Computed values

Calculations on a short-circuited Mo(110)/HfO2(001)/Mo(110) capacitor with a polar Pca2_1 film (8 cation planes thick, bcc Mo strained to fit the film, abrupt single-domain model, polarization counted from cubic fluorite, with 1 O removed for each outermost cation at its top interface, polarized away from the top interface) with PBEsol on r2SCAN+rVV10 geometries (remark: the same calculation in HSE06 missed its lab check) yield an electron barrier (interface that the polarization points away from) of 1.40 eV, an electron barrier (interface that the polarization points toward) of 2.10 eV, a hole barrier (interface that the polarization points away from) of 3.02 eV and a hole barrier (interface that the polarization points toward) of 2.32 eV.
With DD-PBE0 on HSE06 geometries, we obtain for zirconium-site titanium in monoclinic ZrO2 (P2_1/c) (q = -1, S = 1/2, approximately C1 symmetry) a net spin on all the O atoms of 0.08 electrons, a net spin on all the Ti atoms of 0.90 electrons and a net spin on all the Zr atoms of 0.03 electrons.
With r2SCAN meta-GGA, we obtain for an O atom (bonded to 2 In and 1 Zn; 3.51 Å from the defect) at an O vacancy (charge +2; the missing O was bonded to 2 Ga and 2 Zn; nearest metals Ga at 2.1 Å, Zn at 2.2 Å, Zn at 2.3 Å, Ga at 2.4 Å and In at 3.4 Å) in a-InGaZnO4 (cooling rate 3 K/ps) (remark: not checked against measurements; a learned potential made the glass; without the cell's charged background, about 0.2 eV higher per unit of positive charge; with the core hole its sign may differ) an initial-state O 1s binding-energy shift (relative to its element's mean in the defect-free film) of -0.15 eV and an initial-state O 1s binding-energy shift (relative to the same atom without the defect) of -0.18 eV.
With HSE06 ΔSCF on r2SCAN+rVV10 geometries, we obtain for a C atom (bonded to H, N and 2 C; one of 2 alike) of intact adsorbed SiH3(NiPr2) on pristine monoclinic HfO2(-111) (at a coverage of 0.76/nm²) (remark: its lab check passed, but had no case like this; at best metastable, as a reacted form is lower) a core-level C 1s binding energy (from the vacuum level of the adsorbate-free surface, calibrated to one measured line) of 290.69 eV.
With r2SCAN meta-GGA, we obtain for MgZnO2, Pmc2₁ phase, with 6.25% of O replaced by H (2.6 × 10^21 cm^-3) (ordered alloy, periodic array of neutral dopants, site beside 2 Mg and 2 Zn, at the undoped r2SCAN lattice, a competing form, moved to the site beside 2 Mg and 2 Zn, site symmetry m) (remark: not checked against measurements) an energy relative to the preferred form with site symmetry m of 0.07 eV, a mean nearest-neighbor distance of H of 2.045 Å, a shortest nearest-neighbor distance of H of 1.887 Å, a longest nearest-neighbor distance of H of 2.128 Å and a displacement of H from the lattice site of 0.14 Å.
With ωB97X-D3(BJ), we obtain for the product complex of the gas-phase abstraction WH2Cp2 + F → WHCp2 + HF (2S+1 = 2) a W-H distance (bond that the reaction breaks) of 2.54 Å, a W-H Mayer bond order (bond that the reaction breaks) of 0.07, a F-H distance (bond that the reaction forms) of 0.96 Å and a F-H Mayer bond order (bond that the reaction forms) of 0.89.
Calculations on a Zn atom (bonded to 4 O; 3.29 Å from the defect) at an O vacancy with one H 2.3 Å away (charge -1; as H on metal; the missing O was bonded to 1 In and 2 Ga; the metals nearest to the vacant site are Ga at 1.7 Å, In at 1.7 Å, Ga at 2.2 Å, Zn at 3.2 Å and In at 3.2 Å) in a-InGaZnO (In:Ga:Zn = 2:1:1) with LAK on r2SCAN geometries (remark: such values missed their lab check; a learned potential made the glass; it may ionize in a larger cell; metals trap two of the electrons, and in HSE06 such forms are almost never as stable as charge +1) yield a quadrupole coupling C_Q of ⁶⁷Zn of -23.0 MHz.
Calculations on NaTaO3 perovskite ((001) film at +2% biaxial strain, space group Cm, pseudocubic axes a ≤ b, single domain at 0 K and fixed strain) with DFT (PBEsol) (remark: the same calculation in r2SCAN+rVV10 missed its lab check; the cell is polar, so this may be a frozen ferroelectric's response; the soft mode is very sensitive to the pseudopotentials) yield a permittivity between fields of ±1 MV/cm (normal to the film) of 80.4, a polarization induced by 1 MV/cm (normal to the film) of 7.03 μC/cm² and an energy density stored at 1 MV/cm (normal to the film) of 3.44 J/cm³.
Calculations on initially clean β-Si3N4(10-10) with 4.5 H/nm² adsorbed (surface area of 1.32 nm² per cell) with r2SCAN+rVV10 (remark: a rebuilt layer, which a real surface needn't reach) yield a number of broken back bonds in the cell of 3.
Calculations on an ordered monolayer of the thiol C8H18S (R-SH → RS* + ½ H2, R = octyl) on bare CoSi2(111), ending in a Si-Co-Si trilayer with BEEF-vdW on rev-vdW-DF2 geometries (remark: this kind of calculation missed its lab check) yield a packing density with the lowest energy per molecule (out of 3.28, 4.1 and 5.47) of 3.28 molecules/nm².
With r2SCAN+rVV10, we obtain for SiMe3Cl adsorbed on bare amorphous Al2O3 (intact molecule, surface coverage 0.90 nm^-2) (remark: one small patch, and a learned potential made the glass; at best metastable, as a reacted form is lower in r2SCAN+rVV10) a deformation energy of the surface of 0.24 eV, a deformation energy of the adsorbate of 0.08 eV, an interaction energy of the deformed adsorbate and surface of -1.23 eV and a nonlocal dispersion term of the adsorption energy of -0.29 eV.
Calculations on Si-terminated HfSi(210) (lattice constants b < c < a) with adsorbed CH2CHCHC with r2SCAN+rVV10//rev-vdW-DF2 (remark: the same calculation in rev-vdW-DF2 missed its lab check) yield a formation energy (against CH4(g) and H2(g)) of 4.39 eV.
With ωB97M-V/SMD//B3LYP-D4, we obtain for the first intermediate in the cleavage of the In–As bond of the InAs cluster model In(OH)2(H2O)-AsH2 by HF in aqueous solution (4 further explicit waters, etchant at 1 mol/L, a path on which the metal first binds the new group; at this point: with the bond whole and a new group other than water on the metal) a In-As Wiberg bond order (bond to the leaving group) of 0.95, an intrinsic atomic orbital charge on the central In of 1.29 e, an intrinsic atomic orbital charge on the leaving As of -0.16 e and a In-F Wiberg bond order (new bond) of 0.14.
Calculations on the reaction SnH3* + F* + H2(g) → SnH4* + HF(g) at a top Sn atom (originally bonded to 6 F) on SnF4(001) facet (surface area of 1.65 nm² per cell) with ωB97M-V//r2SCAN+rVV10 (remark: not checked against measurements; a state may be metastable) yield a reaction energy of the ligand's uptake of 1.24 eV.
With r2SCAN+rVV10, we obtain for a shorted capacitor of wurtzite GaN (0001) between V(110) electrodes (8 cation planes thick, bcc V strained to fit the film, single domain) (remark: not checked against measurements; an interface reacted; a band edge is near the Fermi level in r2SCAN+rVV10, so carriers may spill into the film) an out-of-plane polarization in the film's middle as a share of the bulk's of 102 %.
With HSE06 hybrid DFT, we obtain for a pair made of substitutional gallium and the manganese interstitial in c-Si (charge +1, spin 5/2, about C3v symmetry, nucleus: Mn with 1 Ga at 2.47 Å and 9 Si at 2.52 to 2.82 Å, part of the defect and with the most spin) (remark: transition-metal guests' couplings missed their lab check; the orbital term is left out, and may be large) an isotropic ⁵⁵Mn hyperfine coupling a of -89.9 MHz and an axial ⁵⁵Mn hyperfine coupling b (A∥ = a + 2b) of -0.79 MHz.